Simulation summary

Q: What does a mean-field microkinetic model on r²SCAN+rVV10//rev-vdW-DF2 (worse than guessing on published processes) give for non-plasma ALD of iridium on (211)-oriented iridium with O$_3$ dosed after each (MeCp)Ir(CHD) pulse (doses: 10 Pa for 2 s then 100 Pa for 10 s, with 5 s purges, chd: 1,3-cyclohexadiene) (remark: this model missed its lab check; every site acts as a step edge in the model; the precursor already loosens a ligand as it lands; the model has no sink for the precursor's carbon, so any that stays limits growth; crowding rests on a rough rule; saturation is unsure, as dense layers rebuild the surface; no growth of Ir, with solid C favoured; that may be false, as this functional puts deposition too far uphill)?
A: The net Ir GPC at 300 °C is 0.00 atoms/nm².